{"compound": "tetragonal potassium strontium tin chloride K2SrSnCl6", "space_group": "#123", "method": "DFT-PBE", "formation energy per atom [eV per atom]": -1.8}
{"compound": "trigonal MoTiSeTe3", "space_group": "#156", "system": "-3% [11-20] uniaxial strain", "method": "rev-vdW-DF2", "strain energy Es [meV per atom]": 3.107, "uniaxial stress σ (positive in tension) [GPa]": -1.496}